First-principles data

Compound & System & Theory & Remark & Result \\
\hline
the reaction CH3NCCH2* → CH3NCCH* + H* on Sc/Si-terminated ScSi(010) (axes c < a < b) & - & RPBE//rev-vdW-DF2 & - & reaction barrier measured from the adsorbed reactant 0.87 eV; E$_{a}$,app (from the gas-phase reactant) -0.74 eV \\
reaction iPr-dad* → CH3CH(CH3)NCHCNCH(CH3)CH3* + H* on Si-terminated NiSi2(111) & iPr-dad: 1,4-diisopropyl-1,4-diazabutadiene & RPBE//rev-vdW-DF2 & - & reaction barrier measured from the adsorbed reactant 1.32 eV; E$_{a}$,app (from the gas-phase reactant) 0.43 eV \\
reaction Al(CH3)3* → Al(CH3)2* + CH3* on Al/Sc-terminated Al3Sc(111) precovered with 8.6 Cl per nm² & lateral cell area: 1.16 nm² & RPBE//rev-vdW-DF2 & the reactant is unbound in this method, so this means little & reaction barrier measured from the adsorbed reactant 1.69 eV \\
decomposition of CH$_{3}$NH* to CH$_{3}$* + NH* on the Si-terminated (10-11) facet of hexagonal-phase MoSi$_{2}$ & - & optB88-vdW//rev-vdW-DF2 & the same calculation in rev-vdW-DF2 missed its lab check & reaction barrier measured from the adsorbed reactant 2.26 eV \\
the reaction CH3NH2* → CH3* + NH2* on Mo(321) & - & r2SCAN+rVV10//rev-vdW-DF2 & the same calculation in rev-vdW-DF2 missed its lab check & reaction barrier measured from the adsorbed reactant 1.17 eV; E$_{a}$,app (from the gas-phase reactant) -0.32 eV \\
reaction RhCp(CO)2* → Rh(CO)2* + (Cp)* on Rh(111) precovered with 12.7 H per nm² & lateral cell area: 1.57 nm² & optB88-vdW//rev-vdW-DF2 & the same calculation in rev-vdW-DF2 missed its lab check on clean surfaces' barriers; DFT didn't follow the whole path & reaction barrier measured from the adsorbed reactant 0.62 eV; E$_{a}$,app (from the gas-phase reactant) -1.96 eV \\
dissociation of adsorbed RuO$_{4}$ into adsorbed RuO$_{3}$ and adsorbed O on the Ru/Si-terminated (110) surface of CsCl-type RuSi & - & rev-vdW-DF2 & this method missed its lab check; the surface itself rearranges; a reactant or product has no intact minimum & reaction barrier measured from the adsorbed reactant 0.89 eV; E$_{a}$,app (from the gas-phase reactant) -3.86 eV \\
the reaction CH2C(CH2)CH2O* → CH2C(CH2)CHO* + H* on Ru(0001) & - & optB88-vdW//rev-vdW-DF2 & the same calculation in rev-vdW-DF2 missed its lab check & reaction barrier measured from the adsorbed reactant 0.38 eV \\
reaction Ir(Me-amd)(CO)2* → Ir(Me-amd)(CO)* + CO* on Si-terminated IrSi(011) (axes b < a < c) & Me-amd: N,N'-dimethylacetamidinate & r2SCAN+rVV10//rev-vdW-DF2 & the same calculation in rev-vdW-DF2 missed its lab check & reaction barrier measured from the adsorbed reactant 0.79 eV; E$_{a}$,app (from the gas-phase reactant) -3.36 eV \\
elementary step CH$_{3}$N(CH)CH$_{3}$* + * → CH$_{3}$N(C)CH$_{3}$* + H* on Cu(111) & - & RPBE//rev-vdW-DF2 & - & reaction barrier measured from the adsorbed reactant 0.74 eV \\
the reaction AlBr2Cl* → AlBr2* + Cl* on Al-terminated γ-TiAl(110) & - & rev-vdW-DF2 & this method missed its lab check & reaction barrier measured from the adsorbed reactant 0.17 eV; E$_{a}$,app (from the gas-phase reactant) -1.92 eV \\
the reaction CHOH* → COH* + H* on Si-terminated C54-TiSi2(111) & - & rev-vdW-DF2 & this method missed its lab check & reaction barrier measured from the adsorbed reactant 0.72 eV \\
CH$_{3}$CH* → CH$_{3}$C* + H* on the Mo/N-terminated β-Mo$_{2}$N(001) surface & - & RPBE//rev-vdW-DF2 & - & reaction barrier measured from the adsorbed reactant 0.04 eV \\
dissociation of an adsorbed C6 chain into CCCCC* and C* on the Si-terminated CoSi$_{2}$(111) surface & chain-C6: a chain of bare carbon atoms & optB88-vdW//rev-vdW-DF2 & the same calculation in rev-vdW-DF2 missed its lab check; the surface itself rearranges & reaction barrier measured from the adsorbed reactant 1.19 eV \\
reaction Ir(EtCp)(cod)* → Ir(cyclo[C(CHCH3)CHCHCHCH])(cod)* + H* on Al/Ir-terminated IrAl(110) & cod: 1,5-cyclooctadiene & RPBE//rev-vdW-DF2 & the reactant is unbound in this method, so this means little & reaction barrier measured from the adsorbed reactant 0.92 eV \\
elementary step SiCl$_{4}$* + * → SiCl$_{3}$* + Cl* on Co(0001) & - & optB88-vdW//rev-vdW-DF2 & the same calculation in rev-vdW-DF2 missed its lab check; DFT didn't follow the whole path & reaction barrier measured from the adsorbed reactant 0.55 eV; E$_{a}$,app (from the gas-phase reactant) 0.00 eV \\
H atom transfer from adsorbed CH$_{3}$OH to the Al-terminated Al$_{3}$Ta(110) surface, leaving CH$_{3}$O* & - & optB88-vdW//rev-vdW-DF2 & the same calculation in rev-vdW-DF2 missed its lab check & reaction barrier measured from the adsorbed reactant 0.49 eV; E$_{a}$,app (from the gas-phase reactant) -0.27 eV \\
reaction Ta(N(CH3)2)4(NH)* → Ta(N(CH3)2)4N* + H* on N-terminated ε-TaN(10-11) & - & RPBE//rev-vdW-DF2 & - & reaction barrier measured from the adsorbed reactant 0.75 eV \\
surface reaction Rh(CH$_{2}$CHCH$_{2}$)$_{2}$(CH$_{2}$CCH$_{2}$)(a) → Rh(CH$_{2}$CHCH$_{2}$)$_{2}$(a) + CH$_{2}$CCH$_{2}$(a) on Si-terminated MnP-structured RhSi(011) (axes b < a < c) & - & optB88-vdW//rev-vdW-DF2 & the same calculation in rev-vdW-DF2 missed its lab check & reaction barrier measured from the adsorbed reactant 0.76 eV \\
surface dissociation step Ti(NH$_{2}$)Cl$_{2}$* + * → Ti(NH$_{2}$)Cl* + Cl* on N/Ti-terminated TiN(100) & - & rev-vdW-DF2 & this method missed its lab check & reaction barrier measured from the adsorbed reactant 0.87 eV \\
surface dissociation step NH$_{2}$* + * → NH* + H* on Al/Co-terminated CoAl(110) & - & rev-vdW-DF2 & this method missed its lab check & reaction barrier measured from the adsorbed reactant 0.51 eV \\
decomposition of adsorbed Ir(CH$_{2}$CHCH$_{2}$)$_{2}$(CH$_{2}$CHCH) to adsorbed Ir(CH$_{2}$CHCH$_{2}$)$_{2}$ and adsorbed CH$_{2}$CHCH on the Ir(111) surface & - & optB88-vdW//rev-vdW-DF2 & the same calculation in rev-vdW-DF2 missed its lab check & reaction barrier measured from the adsorbed reactant 0.31 eV \\
SiF$_{2}$N(CH$_{3}$)$_{2}$_ad → SiFN(CH$_{3}$)$_{2}$_ad + F_ad on δ-Ni$_{2}$Si (100) (Ni-terminated, axes b < a < c) & - & optB88-vdW//rev-vdW-DF2 & the same calculation in rev-vdW-DF2 missed its lab check & reaction barrier measured from the adsorbed reactant 1.05 eV \\
dissociation of cyclo[CH$_{2}$CH$_{2}$CHCHCH]* into CpH* and H* on the Ni(111) surface & - & RPBE//rev-vdW-DF2 & - & reaction barrier measured from the adsorbed reactant 0.50 eV \\